Q: What does r2SCAN with semicore states give for an In atom (bonded to 6 O at 2.03 to 2.47 Å) in a-In-Zn-O (cation ratio In:Zn = 5:1) (melt-quench model no. 1, without defects) (remark: such values missed their lab check, which had only other elements; a learned potential made the glass)?
A: The ¹¹⁵In NQCC (C_Q) is -302 MHz.

Q: What does RPBE//rev-vdW-DF2 give for the reaction CH3C(O)CHC(CH2)O* + O* → CH2C(O)CHC(CH2)O* + OH* on Ru(10-15)?
A: The activation energy relative to the separately adsorbed reactants is 1.66 eV.

Task: estimate the r2SCAN+rVV10//rev-vdW-DF2 result for CHC(C)O/Cu(111) (remark: the same calculation in rev-vdW-DF2 missed its lab check).
Answer: ΔE_f (vs. CH4(g), H2O(g), H2(g)) 7.31 eV

Q: What does TASK on r2SCAN geometries give for β-Ga2O3 (C2/m) with Ti on 4.17% of the Ga sites (1.6×10²¹ cm⁻³) (periodic array of neutral dopants, site beside 6 O, at the undoped r2SCAN lattice, site symmetry m, no spin-orbit coupling) (remark: not checked against measurements)?
A: The mean energy of the lowest majority-spin Ti d level in the conduction band (above the valence band edge) is 5.10 eV, the bottom of the lowest majority-spin Ti d level in the conduction band (above the valence band edge) is 4.95 eV, the top of the lowest majority-spin Ti d level in the conduction band (above the valence band edge) is 5.27 eV, the occupied fraction of the lowest Ti d-derived majority-spin level inside the conduction band is 0.0 % and the share on Ti of the lowest majority-spin Ti d level in the conduction band is 85 %.